Simulation summary

At the r²SCAN+SOC level, gallium incorporated on the indium sublattice (GaIn) in ordered In0.4Al0.6Sb (Cm, no. 8) (1/6 substitution) shows a calculated largest spacing between adjacent energy levels near the Fermi level of 0.867 eV and a calculated energy gap between occupied and unoccupied states of 0.867 eV.
At the r²SCAN level, the (101) surface of SrNi4Sn2 (I4/mcm) (13.7 Å film) shows an electronic density of states near the Fermi level (within about 0.2 eV) of 0.680 states/eV per atom.
According to mBEEF, a (101)-oriented surface of MnIr2Al3 (P4/mmm, no. 123) (film thickness 11.2 Å) has a magnetization M of 0.53 μB per atom.
At the r²SCAN level, nitrogen incorporated on the oxygen sublattice (NO) in RaB2SnO6 (R-3, no. 148) (1/18 substitution) (remark: doubtful: the cell isn't fully relaxed) shows a total spin magnetic moment of the cell of 1 μB and a largest single-site spin moment (m_max) of 0.508 μB.
At the PET-OMat-S (machine-learned potential) level, a (10-10)-oriented surface of La6IrSn2 (P-62m, no. 189) (film thickness 22.0 Å) shows a specific surface energy of 0.65 J m-2.
According to GGA-PBEsol, a (100)-oriented surface of Hf5CN4 (C2/m, no. 12) (film thickness 13.9 Å) has a specific surface energy of 2.83 J m-2.
At the HSE level, a (110)-oriented surface of IrCoPtAl (P4mm, no. 99) (film thickness 7.8 Å) shows a magnetization M of 0.61 μB per atom.
According to HSE, strontium incorporated on the barium sublattice (SrBa) in tetragonal perovskite barium titanate (1/8 substitution) has a ΔE_sub of -0.16 eV.
At the LDA (VWN) level, Pd3In (Pm-3m, no. 221) shows an electronic density of states near the Fermi level (within about 0.4 eV) of 0.779 states/eV per atom.
According to HSE, germanium incorporated on the indium sublattice (Ge_{In}) (site 2 of 2) in indium vanadate-I (1/4 substitution) has a ΔE_sub of 1.95 eV.
According to r²SCAN, a neutral copper interstitial defect (Cu_{i}) in RuGaF6 (R-3, no. 148) (cell size N_atoms = 32) has a greatest distance moved by any host atom of 0.173 angstrom.
At the GGA-PBEsol level, W3S2Te2Se2 (Imm2) (remark: doubtful: it includes the strain energy of another functional's geometry) shows a heat of formation of -0.47 eV per atom.
At the GGA-PBEsol level, chlorine incorporated on the oxygen sublattice (ClO) (site 1 of 3) in NaPb2O6I (P2_1/c, no. 14) (1/24 substitution) shows a ΔE_sub of 1.73 eV.
At the PET-OMat-S (machine-learned potential) level, a neutral iridium self-interstitial (Ir_{i}) in CaTi2Ir3 (P4/mmm, no. 123) (pure-element reservoirs, 54-atom supercell) shows a formation enthalpy of 3.06 eV.
At the BLYP level, a (10-10)-oriented surface of LaScPd2Ga2 (P-3m1, no. 164) (film thickness 11.5 Å) shows an E_vac − EF of 3.99 eV.
According to PET-MAD-S 1.6 (machine-learned potential), a neutral nitrogen-on-phosphorus antisite (NP) in Ga4N2PAs (Cm, no. 8) (pure-element reservoirs, 32-atom supercell) has a formation enthalpy of -0.07 eV.